Simulation summary

Crystal & Symmetry & Method & Result \\
\hline
Mg4Rh5Ge & P4/mmm & r²SCAN & PDOS(E_F) of rhodium 4d orbitals per eV per atom of Rh 0.43; PDOS(E_F) of germanium 4s orbitals per eV per atom of Ge 0.016; PDOS(E_F) of germanium 4p orbitals per eV per atom of Ge 0.14 \\
orthorhombic C₈H₅F₆NO₄S₂ & Fdd2 & r2SCAN+rVV10 & average electron effective mass 5.20 m_0 \\